Calculated properties

We ran rev-vdW-DF2 on orthorhombic ZrPd2Cu (Pmmn, no. 59) and found that its density of states N(E) averaged over approximately E_F ± 0.2 eV is 0.408 states/eV per atom.

When Nb replacing Au in A15 Ta3Au (1 out of 8) is calculated with r²SCAN, the density of states N(E) averaged over approximately E_F ± 0.4 eV is 0.977 states/eV per atom.

When S replacing Se (site 2 of 3) in monoclinic Pd3NiSe8 (C2/m, no. 12) (1 out of 24) is calculated with r2SCAN+D3(BJ), the energy of substitution is 0.00 eV.

When monoclinic ZrV2Te6 (C2/m, no. 12) is calculated with LDA, the net magnetization is 0.28 μB per atom.

We ran optB88-vdW on a (110) thin film of Nb5Pd4As4 (~7 Å thick, outermost Pd replaced by Ni) and found that its calculated E_g is 0.00 eV.

When triclinic La3TaO7 (P-1, no. 2) is calculated with HSE, the calculated largest E_g near the Fermi energy is 5.229 eV and the calculated energy separation between the highest filled and lowest empty states is 5.229 eV. Experimentally, La3TaO7 (orthorhombic weberite, Cmcm) has a band gap of 4.6 eV.

When the orthorhombic In2Sn5 (1 0 0) surface (Immm, no. 71) (8.5 Å thick film) is calculated with HSE12, the WF is 4.03 eV.

When tetragonal NiPtCu6 (P4/mmm, no. 123) is calculated with GGA-PBEsol, the density of states N(E) averaged over approximately E_F ± 0.4 eV is 0.624 states/eV per atom and the ΔH_mix relative to PtCu3 (Pm-3m) and NiCu3 (Pm-3m) is 8.099 meV atom⁻¹.

When the cubic La2RuPd (1 1 0) surface (Fm-3m, no. 225) (5.0 Å thick film) is calculated with GGA-PBEsol, the WF is 2.79 eV.

We ran LDA on Sc substituting for Ta in L12 TaIr3 (Pm-3m) (1 in 8) and found that its density of states N(E) averaged over approximately E_F ± 0.4 eV is 0.494 states/eV per atom.

We ran r2SCAN+D3(BJ) on ScBi2SbTe6 (Pm) (remark: doubtful) and found that its electron effective mass m* is 0.36 mₑ.

When a (100) thin film of Hf4Fe (~12 Å thick, outermost Hf replaced by Zr) is calculated with GGA-PBEsol, the WF is 3.60 eV.

When monoclinic SrGaTaO5 (C2/c, no. 15) is calculated with DD-RSH-CAM, the 50th-percentile optical transition energy is 12.19 eV.

We ran DD-RSH-CAM on monoclinic H2Cd2SO6 (C2/c, no. 15) and found that its calculated largest E_g near the Fermi energy is 6.969 eV and its calculated energy separation between the highest filled and lowest empty states is 6.969 eV.

We ran HSE on monoclinic Mn4AlFeCo2C8 (C2, no. 5) and found that its density of states N(E) averaged over approximately E_F ± 0.4 eV is 0.260 states/eV per atom and its spin polarisation in the vicinity of the Fermi level is 22.55 %.

We ran optB88-vdW on a neutral vacancy on the Si sublattice in tetragonal ZrRu2Si2 (I4/mmm, no. 139) (25 atoms per supercell, pure elements as reference) (remark: doubtful: it includes the strain energy of another functional's geometry) and found that its defect formation energy is 2.48 eV.